Task: estimate the r2SCAN result for the (110) surface of La2IrO6 [P212121].
Answer: surface energy 0.98 J/m²

When AlCu (C2/m) is measured, the formation enthalpy is -9.8 kcal/mol, or -0.212 eV/atom (298 K).
Q: What does r2SCAN give for AlCu [No. 221] (no spin)?
A: The energy of formation is -0.17 eV per atom.

Task: estimate the a fit to the RPA's screening (on r²SCAN's bands) result for Cs2ZrO3 [Cmcm].
Answer: inverse range of the screening 1.31 Å⁻¹

Q: What does r2SCAN give for the Ba5B3O9Cl (110) surface [No. 20]?
A: The surface energy is 0.72 J/m².